DFT results

| formula | space group | case | functional | remark | γ_surf [J m⁻²] |
|---|---|---|---|---|---|
| Ta2Be | I4/mcm | (211) surface | DFT-r2SCAN | - | 2.9 |
| barium uranate (BaUO₄) | I4₁/a, No. 88 | (1 1 0)-oriented surface | r²SCAN+rVV10 | perhaps lowered by a distortion | 0.4 |
| LaTh₂ intermetallic | P6/mmm, No. 191 | (101̄0)-oriented surface | DFT-PBE | - | 0.8 |
| cerium monosulfide (CeS) | Fm3̄m, No. 225 | (1 0 0)-oriented surface | DFT-r2SCAN | - | 0.8 |